PET-OMat-S (machine-learned potential) gives tetragonal PtRu2Y3 (P4/mmm) (remark: without LO-TO splitting) a top optical phonon of 206 cm⁻¹. DFT-r2SCAN predicts that rhombohedral AcCsSeTe (R3m) (under uniaxial strain of -0.8% in the [0001] direction) has an energy relative to the unstrained cell of 0.291 meV/atom and a uniaxial stress, positive in tension of -0.275 GPa. r2SCAN+D3(BJ) gives triclinic Br3INb2O2 (P1) (under uniaxial strain of +2% in the [010] direction) a lowest optical phonon at the zone centre (negative if imaginary) of 63.61 cm⁻¹. SOGGA predicts that tetragonal B2Mo3 (P4/mbm) has a density of states within about 0.2 eV of the Fermi level of 0.479 states/eV per atom. r2SCAN+rVV10 predicts that monoclinic AsB4NP2 (Pm) has a hole mass (harmonic mean over directions) of 0.304 m_e. DFT-PBEsol predicts that Al2In2PAsSb2 (Fmm2) has a lowest optical phonon at the zone centre (negative if imaginary) of 56.84 cm⁻¹. SG4 gives GaAl4N5 (Imm2) a transverse speed of sound in a polycrystal of 5.434 km/s and an elastic Debye temperature of 818.9 K. DFT-r2SCAN predicts that monoclinic CdCu2PbS2Se2 (C2) (fixed Cu2CdGeS2Se2 cell) has a density of states within about 0.2 eV of the Fermi level of 0.107 states/eV per atom. PET-OMat-S (machine-learned potential) predicts that monoclinic Ba4CuFeO6 (C2/m) (remark: without LO-TO splitting) has a top optical phonon of 633 cm⁻¹. HSE03 gives orthorhombic Mo5Nb (Cmmm) a lowest optical phonon at the zone centre (negative if imaginary) of 169.8 cm⁻¹. DFT-PBEsol gives Ta2HfC2Si (I4mm) an energy of formation of -0.37 eV per atom. optB86b-vdW predicts that hexagonal La2P2PtRh (P-6m2) has an energy of formation of -1.35 eV per atom. DFT-PBEsol gives monoclinic Ag2Al3Ti (Pm) (remark: without LO-TO splitting) a top optical phonon of 362 cm⁻¹. DFT (LDA) gives ε-OTi (ε_biax = -2.4% in the (10-10) plane) a density of states within about 0.2 eV of the Fermi level of 0.140 states/eV per atom, an energy relative to the unstrained cell of 18.70 meV/atom and a mean in-plane stress, positive in tension of -13.04 GPa. DFT-r2SCAN predicts that KMg2InSe2S2 (Fmm2) (remark: doubtful) has a hole mass (harmonic mean over directions) of 1.195 m_e. BLYP gives rhombohedral Al2Mg3Se6 (R3) a hole mass (harmonic mean over directions) of 1.643 m_e. DFT-PBEsol predicts that tetragonal CaS4Sr3 (P4/mmm) has a lowest optical phonon at the zone centre (negative if imaginary) of 63.09 cm⁻¹, a mean electronic relative permittivity of 4.934, a long-wavelength refractive index (mean over directions) of 2.221 and a birefringence (extraordinary less ordinary index) of 0.002. DFT-r2SCAN predicts that trigonal CaS4Se2Zn5 (P3m1) has a density of 4.085 g/cm³, a mean distance to the nearest neighbour of 2.392 Å, a lattice constant a of 3.925 Å, a lattice constant c of 19.90 Å and a mean distance from the Ca site to its 4 nearest neighbours of 2.707 Å. WC gives cubic F3Lu (Pm-3m) (initialized in the R-3c phase) (remark: doubtful: it includes the strain energy of another functional's geometry) an energy relative to the Pm-3m structure of 0.02 meV/atom. DFT-HSE06 gives monoclinic Ag2Al (P21/m) a calculated band gap of 0.00 eV. DSH predicts that Ga2TeS (P63mc) (+1.6% biaxial strain in the (0001) plane) has a calculated smallest direct gap of 1.779 eV. revTPSS predicts that hexagonal N2SZr3 (P63/mmc) (remark: doubtful: it includes the strain energy of another functional's geometry) has an energy of formation of -1.79 eV per atom. RS-DDH predicts that tetragonal SSeSr2 (P4/mmm) has a calculated band gap of 3.63 eV. DFT-r2SCAN gives trigonal Al3As2Sb (P3m1) (under 1 GPa) a lowest optical phonon at the zone centre (negative if imaginary) of 39.14 cm⁻¹, a mean lattice thermal conductivity at 300 K of 34.84 W/(m K), a lattice thermal conductivity across the c axis at 300 K of 42.49 W/(m K) and a mean lattice thermal conductivity at 300 K with a single isotope of each element of 35.20 W/(m K).